optB88-vdW//rev-vdW-DF2 run on the reaction CH2CN* → CHCN* + H* on Al-terminated RuAl(100) (remark: not checked against measurements) finished: ΔE_rxn (species adsorbed separately) = 0.34 eV
DFT (r2SCAN) run on SrTiO₃ in Pm-3m, cubic perovskite structure, in shear on (001) along [110], other stresses relaxed (remark: in r2SCAN the structure is unstable, or nearly so, even before it's strained) finished: Cauchy shear stress at 21% shear strain = 25.2 GPa, Cauchy shear stress at 24.5% shear strain = 28.6 GPa, Cauchy shear stress at 28% shear strain = 31.2 GPa, Cauchy shear stress at 31.5% shear strain = 32.7 GPa, Cauchy shear stress at 35% shear strain = 32.7 GPa, Cauchy shear stress at 38.5% shear strain = 31.7 GPa
HSE06 ΔSCF on r2SCAN+rVV10 geometries run on amorphous SiO2 with 4.1 Si-CH3 per nm², C atom (in a molecule with no bond to the surface; bonded to 3 H and N; one of 8 alike) of intact adsorbed Zr(NMe2)4, coverage 0.69 per nm² (remark: its lab check passed, but had no case like this; one small patch, and a learned potential made the glass) finished: C 1s binding energy (referenced to the vacuum level of the adsorbate-free surface, calibrated to one measured line) = 290.20 eV
DFT (LDA) run on wurtzite GaN alloyed with Y at 16.7% of the cation sites, (0001) film at +3% biaxial strain, one quasi-random Ga40Y8N48 cell, single domain (remark: not checked against measurements) finished: e33 = 1.98 C/m2, e31 = -0.39 C/m2, e15 = -0.19 C/m2, effective thin-film piezoelectric coefficient e31,f = -1.20 C/m2
HISS run on Si dangling bond (backed by two Ge and one Si) with added NH2 near the interface of HfO2/SiO2 on Si0.75Ge0.25(001) strained to Si, 0.6 Å into the Si0.75Ge0.25 from interface 4, the lower (001) face of Si0.75Ge0.25 against SiO2 (remark: one site in one model; the site was built around H, so may be tight; a lower structure may be missing; the passivant also bonds to other atoms; not checked against measurements) finished: binding energy with respect to a gas-phase NH₂ radical, positive when bound, with charge q = 0 before and after = 3.25 eV, binding energy (positive if bound) relative to a free NH2 radical (Fermi level at the VBM of Si0.75Ge0.25) = 3.25 eV, binding energy (positive if bound) relative to a free NH2 radical (Fermi level at mid-gap of Si0.75Ge0.25) = 3.25 eV, binding energy (positive if bound) relative to a free NH2 radical (Fermi level at the CBM of Si0.75Ge0.25) = 2.88 eV
HSE06 on r2SCAN+rVV10 geometries run on tetragonal (P42/nmc) ZrO2 with N on 3.12% of the anion sites and compensating vacancies on 1.56% of the O sites, stress-free, Zr32O61N2 cell (remark: not checked against measurements) finished: computed E_g (counting any defect levels) = 4.96 eV
r2SCAN+rVV10 run on lone magnesium (Mg) atom on free-standing monolayer hexagonal BN with a single B vacancy whose 3 surrounding atoms are O-substituted, at the transition state for passing through finished: atom-to-midplane distance of the sheet = 1.01 Å, net Bader charge of Mg = 1.62 e, local magnetic moment on the Mg atom from Hirshfeld partitioning = 0.15 Bohr magnetons, net spin moment = 0 Bohr magnetons, minimum Mg–O separation = 1.84 Å, sheet deformation energy = 5.71 eV
DFT (r2SCAN) run on barium-doped HfO₂ in the polar Pca2_1 phase, Ba on 3.12% of cation sites with compensating V_O on 1.56% of O sites, (111) film at +1% biaxial strain, one quasi-random Hf31BaO63 cell, single domain, axis 1 the long one and 3 along the polarization as counted from fluorite (remark: not checked against measurements) finished: C11 = 320 GPa, C22 = 370 GPa, C33 = 375 GPa, C23 = 115 GPa, C13 = 86 GPa, C12 = 114 GPa
ωB97X-D3(BJ) run on gaseous PI3⁻, doublet, anion of: phosphorus triiodide finished: Hirshfeld partial charge on phosphorus = -0.04 e, lowest net atomic charge on I from Hirshfeld population analysis = -0.39 e, most positive Hirshfeld charge on a single I atom = -0.17 e, Hirshfeld spin population on the P atom = 0.59, minimum Hirshfeld spin population on any I atom = 0.07, maximum Hirshfeld spin population on a single I atom = 0.17
r2SCAN + spin-orbit coupling + a Boltzmann size-effect model run on LiPt₇ in Fm-3m, averaged over orientations, single crystal with fully diffuse surfaces (remark: not checked against measurements; its bulk resistivity comes from a calculation that missed its lab check) finished: ρ_film (5 nm, 295 K) = 21.5 μΩ·cm, ρ_film (10 nm, 295 K) = 18.1 μΩ·cm, ρ_film (20 nm, 295 K) = 16.4 μΩ·cm, ρ_film (50 nm, 295 K) = 15.5 μΩ·cm
r2SCAN+rVV10//rev-vdW-DF2 run on the reaction IrO(acac)* → Ir(acac)* + O* on Ir(211), acac: acetylacetonate (remark: this method puts whole depositions too far uphill) finished: ΔE_rxn (species adsorbed separately) = -0.45 eV
PBE0-D3(BJ)//ωB97X-D3(BJ) run on gas-phase dissociative ionization e⁻ + MoO2Cl2(SMe2) → MoO2Cl(SMe2) + Cl⁺ + 2 e⁻ (remark: not checked against measurements) finished: E_th (thermochemical, 0 K) = 16.31 eV
r2SCAN+rVV10 run on bare Mo(110), reaction MoO2Cl2 → MoO2Cl* + Cl* at a full inhibitor layer of HCOOH (bound by HCOOH → CHO2* + ½ H2; 7.2 per nm²), 1.54 nm² cell (remark: not checked against measurements; the adsorbed precursor is ionized, so this holds only at about one per cell; the top may be a constrained point on the way into the layer) finished: activation barrier from the adsorbed state = 1.55 eV
DFT (r2SCAN) run on Σ33 (714)[11-2] symmetric tilt grain boundary in CsCl-type IrAl (remark: not checked against measurements) finished: grain-boundary energy γ_GB = 1.593 J/m², area-normalised excess volume = 0.50 Å
hybrid DFT (HSE06) run on beta-Si₃N₄, titanium-for-silicon substitution, charge -2, spin 1, about Cs symmetry, nucleus: Ti with 5 N at 1.96 to 2.67 Å, part of the defect and with the most spin finished: integrated spin magnetization in the atom's Voronoi volume = 1.469 electrons, atomic s spin population ρ_s (PAW sphere) = 0.011 electrons, spin-up minus spin-down p occupation in the atom's PAW sphere = 0.015 electrons, N_d↑ − N_d↓ in the atom's PAW sphere = 1.347 electrons
PBEsol + Boltzmann transport run on MgCu2-type HfMo₂ (remark: the same calculation in r2SCAN missed its lab check) finished: phonon-limited electrical resistivity at 295 K = 11.8 μΩ·cm, phonon-limited electrical resistivity at 373 K = 15.3 μΩ·cm, phonon-limited electrical resistivity at 673 K = 28.6 μΩ·cm
r2SCAN + Boltzmann transport with a constant relaxation time run on HfOs2 in P63/mmc, r2SCAN structure (remark: this method missed its lab check on Hall coefficients for a constant mean free path) finished: ordinary low-field Hall coefficient R_H for B ∥ a at 295 K (negative for electrons) = 2.11 ×10⁻¹⁰ m³/C, normal Hall coefficient at 295 K in a weak magnetic field parallel to c (negative for n-type conduction) = -8.69 ×10⁻¹⁰ m³/C, ordinary ⟨R_H⟩ (295 K, B → 0, orientation average) = -1.49 ×10⁻¹⁰ m³/C
ωB97M-V//ωB97X-D3(BJ) run on gas-phase dissociation VCl3(NMe2) → VCl3 + NMe2 (remark: not checked against measurements) finished: BDE(0 K) = 2.54 eV
r2SCAN + dilute-defect thermodynamics run on Zr₄Al₃ in P6/mmm, aluminum self-interstitial, Al-Al dumbbell on Al's site, oriented about ⟨112⟩ (remark: not checked against measurements; uses lower magnetic states in which it wasn't relaxed) finished: effective defect formation energy E_f,eff from the local Arrhenius slope of concentration at 300 °C, stoichiometric compound = 4.42 eV, effective defect formation energy E_f,eff from the local Arrhenius slope of concentration at 300 °C, off-stoichiometric with 0.2 at.% excess Al = 3.51 eV, effective defect formation energy E_f,eff from the local Arrhenius slope of concentration at 300 °C, off-stoichiometric with 0.2 at.% excess Zr = 5.33 eV
r2SCAN + Kubo-Greenwood on PBEsol geometries run on amorphous-phase Ru₆₅B₃₅, melt-quenched, atoms at rest (remark: this method missed its lab check on glasses; a learned potential made the glass) finished: residual (temperature-independent) part of the resistivity = 124 μΩ·cm
DFT (r2SCAN) run on amorphous In-Ga-Zn oxide (In:Ga:Zn = 2:1:2), O atom (neighbours Ga at 1.87 Å (which has 3 O), Zn at 2.06 Å (4 O), In at 2.17 Å (5 O), Zn at 2.24 Å (4 O); 3.23 Å from the defect) at an O vacancy (charge +1; the missing O was bonded to 2 Ga and 1 Zn; nearest metals Ga at 1.6 Å, Zn at 2.2 Å, Ga at 2.7 Å, Zn at 2.9 Å and Ga at 3.4 Å) (remark: not checked against measurements; a learned potential made the glass; this form is never the stable one in HSE06) finished: ¹⁷O Fermi contact term = -27.5 MHz, smallest-magnitude principal component of the oxygen-17 hyperfine interaction = -17.6 MHz, principal ¹⁷O hyperfine coupling constant of intermediate magnitude = -17.7 MHz, ¹⁷O hyperfine principal value (largest in magnitude) = -47.2 MHz
LAK with a full core hole on r2SCAN geometries run on amorphous InGaZnO4, O atom (of a hydroxyl; neighbours Ga at 1.87 Å (which has 4 O), In at 2.21 Å (6 O); H at 0.991 Å; 0.99 Å from the defect) at interstitial H (charge +1; as a hydroxyl; nearest metals Ga at 2.4 Å, Ga at 2.5 Å, In at 2.5 Å, In at 2.6 Å and Zn at 3.3 Å), 1 eV broadening, energy scale calibrated to ZnO's measured peak (remark: such values missed their lab check; a learned potential made the glass) finished: O K-edge onset energy (σ = 0.25 Mb) = 533.60 eV, centroid energy of the O K-edge absorption spectrum between 528 and 548 eV = 539.51 eV, photon energy of the 1st of 2 absorption maxima at the oxygen K edge = 536.6 eV, position of the 2nd of 2 oxygen K-edge absorption peaks = 539.1 eV
scalar-relativistic r2SCAN run on an isolated pair of neutral Mg and Tc atoms, lowest electronic state found, relative to the separate atoms (remark: not checked against measurements) finished: energy relative to the separated atoms at R = 0.2 Å = 9576.2 eV, energy relative to the separated atoms at R = 0.25 Å = 5885.0 eV, energy relative to the separated atoms at R = 0.3 Å = 3834.7 eV, energy relative to the separated atoms at R = 0.35 Å = 2638.6 eV, energy relative to the separated atoms at R = 0.4 Å = 1896.3 eV, energy relative to the separated atoms at R = 0.45 Å = 1389.8 eV
ωB97M-V//r2SCAN+rVV10 run on 5-coordinated surface site of GaF₃ (01-12), reaction Ga* + 3 F* + Al(CH3)3(g) → Ga vacancy + GaF2(CH3)(g) + AlF(CH3)2(g) at a top Ga atom (originally bonded to 5 F), 2.01 nm² cell (remark: r2SCAN+rVV10 missed its lab check on which materials etch) finished: overall energy of reaction per atom etched = 2.91 eV